Simulation summary

r²SCAN run on 4H-silicon carbide, complex formed by a carbon-on-silicon antisite defect and nitrogen substituting for carbon, 4H polytype, charge -1, Cs symmetry, atom: the defect's C, with 3 C as neighbours finished: largest principal self-force constant with all other atoms frozen = 25.0 eV/Å², intermediate principal value of the onsite force-constant tensor Φ_ii (all other atoms clamped) = 24.7 eV/Å², on-site IFC (softest axis, other atoms fixed) = 9.59 eV/Å²